First-principles data

Al5 Ta2 W8 in Cmmm, non-spin-polarized / GGA-PBE / heat of formation: -0.08 eV atom⁻¹
LaRhIn in P-62m / GGA-PBE / heat of formation: -0.72 eV atom⁻¹
MgCu2-type SrAl2, non-spin-polarized / GGA-PBE / heat of formation: -0.26 eV atom⁻¹
ordered K0.5Na0.5AsTeO6 in P-3 / r²SCAN+rVV10 / heat of formation: -1.45 eV atom⁻¹
ordered Sr0.5Ca0.5MnO3 in I-42m / r²SCAN+U / heat of formation: -2.51 eV atom⁻¹
Rb3FeO2 in P42/mnm / r²SCAN / heat of formation: -1.19 eV atom⁻¹
Cs2 Mn1 O12 Te3 in R-3m / r²SCAN / heat of formation: -1.47 eV atom⁻¹
Sb1 Te2 Ti1 in P-3m1 / r²SCAN+rVV10 / heat of formation: -0.59 eV atom⁻¹
Al2CrSe4 in I4/m / r²SCAN / heat of formation: -0.89 eV atom⁻¹
elpasolite Cs2NaBiF6 in Fm-3m / r²SCAN+rVV10 / heat of formation: -2.91 eV atom⁻¹
Li6TiO5 in I4mm / r²SCAN / heat of formation: -2.41 eV atom⁻¹
NaV2F5 in Imm2 / r²SCAN+U / heat of formation: -2.96 eV atom⁻¹
ScPtBe in P63/mmc / r²SCAN / heat of formation: -0.89 eV atom⁻¹
C6H4NBr2Cl in Pnma / r²SCAN+D4 / heat of formation: -0.01 eV atom⁻¹
Li1 Sb1 Y1 in P63/mmc / r²SCAN / heat of formation: -0.96 eV atom⁻¹
ordered Ba0.5Sr0.5InGe in P63/mmc / r²SCAN / heat of formation: -0.61 eV atom⁻¹
B2 Ba1 O4 in P212121 / r²SCAN / heat of formation: -2.87 eV atom⁻¹
OsReCl6 in P-31m / r²SCAN / heat of formation: -0.61 eV atom⁻¹
MnTaO4 in P-1 / r²SCAN+U / heat of formation: -2.71 eV atom⁻¹
Lu2Os3Al in P63/mmc / r²SCAN / heat of formation: -0.48 eV atom⁻¹
Al4 Gd1 in Imma / r²SCAN / heat of formation: -0.35 eV atom⁻¹
Cd1 H2 I1 N1 in Pmm2 / r²SCAN+rVV10 / heat of formation: -0.42 eV atom⁻¹
Co1 Ge1 O6 Rh2 in R3 / r²SCAN+U / heat of formation: -1.27 eV atom⁻¹
Li11Sn3 in Immm / GGA-PBE / heat of formation: -0.25 eV atom⁻¹